DFT results

B2 IrAl (space group Pm-3m) / rev-vdW-DF2 / volume 13.6 Å³/atom
amorphous organosilicate dielectric (SiCOH) averaging 0.67 methyl groups per silicon atom (simulated as Si₂₇C₁₈O₄₅H₅₄), reaction Si-O + H2 → Si-H + H-O of one molecule with one Si-O bond, one site picked for a low-lying TS, d(Si–O) = 1.64 Å, ∠Si–O–Si = 127°, attacked Si bound to 3 O + 1 C, leaving O to 2 Si / PBE0-D3(BJ) on r2SCAN+rVV10 geometries (remark: the glass is a bond-switching model) / calculated E_g(Γ) before the molecule arrives 7.88 eV / calculated supercell band gap at Γ with the unreacted molecule nearby 7.95 eV / calculated electronic gap of the cell at k = 0 in the transition state (TS) 7.11 eV / calculated band gap E_g of the simulation cell (Γ point, product) 7.83 eV
pristine (111) facet of Cu, ordered monolayer of the thiol C7H8S (R-SH → RS* + ½ H2, R = benzyl), 4.55 molecules/nm², 2 per cell / rev-vdW-DF2 (remark: this kind of calculation missed its lab check; without the metal adatoms that real thiolates bind; such changes were mostly too negative) / overlayer-induced change in work function ΔW -1.16 eV
layered hexagonal (held flat) AlN with Ca on 4.17% of the cation sites and Zr on 4.17% of the cation sites, stress-free, one quasi-random Al44Ca2Zr2N48 cell / DFT-PBEsol (remark: not checked against measurements) / lattice constant a 3.350 Å / cell parameter c 4.207 Å
Si2ON2 (space group Cmc21), interstitial Pd / DFT-r2SCAN / d_NN(Pd–O) at q = +1 2.28 Å / d_NN(Pd–O) at q = 0 2.46 Å / d_NN(Pd–Si) at q = -2 2.27 Å
electron-impact ion-pair formation from gas-phase BeF₂ giving BeF⁺ and F⁻ / PBE0-D3(BJ)//ωB97X-D3(BJ) (remark: not checked against measurements) / thermochemical threshold at 0 K 12.89 eV
SiMe2(NMe2)2 adsorbed on α-cristobalite SiO2(101) with 2.4 OSiMe3 and 2.4 OH per nm², adsorbed without dissociation, 0.61/nm² / r2SCAN+rVV10 (remark: one of several forms of this termination) / slab deformation energy 0.57 eV / ΔE_def of the adsorbate 0.14 eV / interaction energy of the deformed adsorbate and surface -1.36 eV / ΔE_c,nl on adsorption (nonlocal dispersion term) -0.76 eV
gas-phase silylation MoO2(acac)2 + SiH4 → MoO2(SiH3)(acac) + Hacac, Hacac: acetylacetone (enol), acac: acetylacetonate / PBE0-D3(BJ)//ωB97X-D3(BJ) (ωB97X-V for some structures) (remark: not checked against measurements) / enthalpic barrier at 298 K from infinitely separated reactants along the singlet reaction path 178.8 kJ mol⁻¹
Ag substitutional at the Te site of freestanding single-layer 2H-MoTe₂ / DFT-HSE06 (remark: not checked against measurements) / formation energy when neutral (from fcc Ag and solid Te) 2.54 eV
Co(tmeda)Cl2 adsorbed on Co(0001), tmeda: tetramethylethylenediamine / RPBE//rev-vdW-DF2 (remark: the same calculation in rev-vdW-DF2 missed its lab check; a bond is so stretched that an adsorbate may be little more than its pieces; some starts fell apart, so it may be short-lived) / adsorption energy E_ads (negative = bound) -0.66 eV / E_f [Co(s)/CH₄(g)/NH₃(g)/HCl(g)/H₂(g) references] 6.00 eV
thiophene adsorbed on bare Cu2O(111), coverage 0.81 per nm², intact / r2SCAN+rVV10 / Q_Bader(adsorbate), net 0.06 e / change in vacuum level on adsorption -0.63 eV
RhAl (space group Pm-3m), Sc on Al's site at the antiphase boundary on (110), with a shift of 1/2[1-11], after sliding sideways from the ideal structure / DFT-r2SCAN (remark: not checked against measurements) / E_seg at the site nearest the fault plane, negative for binding -0.075 eV
the reaction CpH* → (Cp)* + H* on Al-terminated Al3Ti(110) / optB88-vdW//rev-vdW-DF2 (remark: not checked against measurements) / reaction energy relative to isolated adsorbed species, without coadsorbate interactions -0.13 eV
amorphous phase of In-Ga-Zn-O with 5:1:6 cation stoichiometry, O atom (bonded to 1 In and 3 Zn; 3.82 Å from the defect) at interstitial H (charge -1; as a hydroxyl; nearest metals Zn at 2.5 Å, In at 2.6 Å, In at 2.6 Å, Ga at 2.7 Å and Zn at 2.9 Å) / DFT-r2SCAN (remark: such values missed their lab check; a learned potential made the glass; it may ionize in a larger cell; metals trap two of the electrons, and in HSE06 such forms are almost never as stable as charge +1) / ¹⁷O C_Q 1.19 MHz / electric-field-gradient (EFG) asymmetry η 0.15
MnP-type NiSi (space group Pnma, no. 62), niobium incorporated on the nickel sublattice / DFT-r2SCAN (remark: not checked against measurements) / relaxation volume ΔV_rel 12.3 Å³ / strain derivative of the formation energy under tensile biaxial strain in the (001) plane -102 meV/% / ∂E_form/∂ε for [100] uniaxial loading with free lateral relaxation, tensile strain positive -67 meV/%
La-doped wurtzite Ga₀.₇₅Sc₀.₂₅N with La on 4.17% of cation sites, zero pressure, one Ga₃₄Sc₁₂La₂N₄₈ SQS / DFT-r2SCAN (remark: not checked against measurements) / static dielectric constant perpendicular to c at fixed strain 11.27 / static dielectric constant parallel to c at constant strain, ε_∥^S 13.83
wurtzite ZnO (space group P63mc), interstitial N, charge +1, spin 1, about Cs symmetry / DD-PBE0 on HSE06 geometries (remark: such values missed their lab check; not corrected for spin contamination) / spin-spin contribution to the zero-field splitting D 33294 MHz / magnitude of the zero-field splitting parameter E (spin-spin contribution only) 194 MHz
unsupported (112) nanosheet comprising 8 cationic layers of t-ZrO₂ (P42/nmc), indexing cell 3.6 Å × 3.6 Å × 5.2 Å, HCl uptake of 3 per 37 Å² per side / LDA on r2SCAN+rVV10 geometries (remark: not checked against measurements) / total energy of the corresponding bulk phase relative to the bulk m-phase (P21/c) 54.7 meV per cation
hexagonal Y (space group P6₃/mmc, no. 194), (0001) I3 (T2) stacking fault / DFT-r2SCAN (remark: rough) / expansion normal to the fault plane 0.12 Å
a-InGaZnO₄ (cooling rate 270 K/ps), Zn atom (bonded to 5 O; to 4 O without the defect; 2.60 Å from the defect) at interstitial H (charge -1; as a hydroxyl; nearest metals Ga at 2.5 Å, Zn at 2.6 Å, Ga at 2.6 Å, In at 2.8 Å and Ga at 3.0 Å) / HSE06 on r2SCAN geometries (remark: such values missed their lab check; a learned potential made the glass; metals trap two of the electrons, and in HSE06 such forms are almost never as stable as charge +1; includes a lasting rearrangement of the glass) / ⁶⁷Zn NQCC (C_Q) -34.8 MHz
orthorhombic IrSi (space group Pnma, no. 62), hydrogen hopping between interstitial positions, H surrounded by 1 Ir and 2 Si at the rate-determining saddle point for three-dimensional diffusion / DFT-r2SCAN (remark: rough, from a coarse k-mesh) / relaxation volume ΔV_rel 3.0 Å³
gaseous TiFCl, name: chlorofluorotitanium / ωB97M-V//ωB97X-D3(BJ) (remark: not checked against measurements) / adiabatic IE 7.97 eV / EA_v 1.12 eV
superlattice built from repeated rutile TiO₂/SnO₂ (100) bilayers, 1 and 1 cation planes in turn, stress-free, space group Cmm2, the ideal rutile cell's axes, single domain at 0 K and fixed strain / DFT-PBEsol (remark: the same calculation in r2SCAN+rVV10 missed its lab check; undoped rutile TiO2 comes out much too soft) / min. principal dielectric constant (static) 19.5 / principal static dielectric constant ε_2 (ε_1 ≤ ε_2 ≤ ε_3) 25.7 / largest principal static dielectric constant 42.4
pristine (001) facet of monoclinic-phase WO₃, ordered monolayer of the carboxylic acid C13H26O2 (R-COOH → RCOO* + H*, R = dodecyl, H* on a surface anion), 1.84 molecules/nm², 1 per cell / rev-vdW-DF2 (remark: this kind of calculation missed its lab check; such tilts were far too large; protons moved, so the layer isn't quite the equation's product) / off-normal tilt of the molecular chains 71 deg
reaction InCl₃(NH₃)(g) + e⁻ → InCl₃⁻(g) + NH₃(g) / ωB97M-V//ωB97X-D3(BJ) (remark: not checked against measurements) / thermochemical threshold at 0 K -1.19 eV
amorphous phase of In-Ga-Zn-O with 1:1:2 cation stoichiometry, O atom (bonded to 2 In and 1 Zn; 2.64 Å from the defect) at an O vacancy (charge +2; the missing O was bonded to 2 In and 1 Ga; nearest metals In at 2.2 Å, Ga at 2.5 Å, In at 2.5 Å, Zn at 3.4 Å and In at 3.9 Å) / DFT-r2SCAN (remark: not checked against measurements; a learned potential made the glass; includes a lasting rearrangement of the glass; without the cell's charged background, about 0.2 eV higher per unit of positive charge; with the core hole its sign may differ) / initial-state chemical shift of the O 1s binding energy from its mean in the defect-free film -0.47 eV / ΔE_B(O 1s, initial state) with respect to the same site in the defect-free cell 0.02 eV
cubic AlRu (space group Pm-3m, no. 221), fluorine trapped by the aluminum vacancy / RPBE on rescaled r2SCAN geometries (remark: not checked against measurements; the lone vacancy reconstructs, with one Ru atom moved from its own site to a site of Al) / log₁₀(N_vac/N_host) for a trapped F fraction of 0.5 at T = 100 °C -40.9 / log₁₀(N_vac/N_host) for a trapped F fraction of 0.5 at T = 400 °C -22.8 / log₁₀(N_vac/N_host) for a trapped F fraction of 0.5 at T = 800 °C -14.4
Ta(CH₃)Cl₂* dissociation to TaCl₂* + CH₃* on Al₃Ta(110)-Al / r2SCAN+rVV10//rev-vdW-DF2 (remark: the same calculation in rev-vdW-DF2 missed its lab check) / activation barrier relative to the adsorbed reactant 0.68 eV
cubic LuAl₃ (space group Pm-3m, no. 221), chlorine at an interstitial site / RPBE (remark: not checked against measurements; a host atom left its site as it relaxed; may not be converged with the cell's size) / formation energy relative to the most stable Cl site in the extreme Al-rich limit, where a native defect has zero formation energy 1.13 eV / formation energy relative to the most stable Cl site in the extreme Lu-rich limit, where a native defect has zero formation energy 1.47 eV / defect formation energy relative to the lowest-energy Cl site, with chemical potentials halfway between their extremes 1.06 eV
Ta(CH3)2NCl2 adsorbed on N-terminated ε-TaN(10-11) / rev-vdW-DF2 (remark: this method missed its lab check; some starts fell apart, so it may be short-lived) / E_f [Ta(s)/CH₄(g)/HCl(g)/NH₃(g)/H₂(g) references] -4.48 eV
wurtzite AlN with Si on 8.33% of the cation sites and C on 8.33% of the anion sites, zero stress, single Al₄₄Si₄C₄N₄₄ SQS, monodomain state / DFT-HSE06 (remark: not checked against measurements) / 33 component of the piezoelectric stress tensor e 1.56 C/m² / 31 component of the piezoelectric stress tensor e -0.60 C/m² / 15 component of the piezoelectric stress tensor e -0.30 C/m² / substrate-clamped piezoelectric coefficient (e31,f) -1.04 C/m²
GaN, interstitial nitrogen, net charge -1 e / DFT-r2SCAN (remark: such values missed their lab check, which had only other elements) / ΔE_B(Ga 2p) relative to the perfect crystal (initial state, mean of 2 atoms 1.8 Å from the defect centre) -0.70 eV / initial-state Ga 2p core-level binding energy shift relative to the pristine crystal for an atom 2.3 Å from the defect center -0.61 eV / initial-state Ga 2p core-level binding energy shift relative to the pristine crystal for an atom 2.6 Å from the defect center -0.84 eV / initial-state Ga 2p core-level binding energy shift relative to the pristine crystal for an atom 2.8 Å from the defect center -0.85 eV / initial-state Ga 2p core-level binding energy shift relative to the pristine crystal for an atom 3.2 Å from the defect center -0.28 eV